crystal & space group & functional & result \\
\hline
ordered Rb2Te0.5Se0.5S2 & Cm, monoclinic & DD-RSH-CAM & theoretical minimum direct energy gap 2.912 eV \\
MgY2SnO6 & R-3, rhombohedral & DFT-HSE06 & theoretical minimum direct energy gap 5.934 eV; directionally averaged hole effective mass (harmonic mean) 1.744 m₀ \\